Calculated properties

MnPb$_2$ [I4/mcm, No. 140], [110]–[001] shear strain: +4.5% by HSE06 hybrid DFT → near-Fermi-level density of states (DOS, window half-width ≈ 0.2 eV) 0.448 states/eV per atom, highest spin magnetic moment among all atomic sites 4.535 μ_B, strain energy 3.337 meV per atom, σ$_{shear}$ 0.873 GPa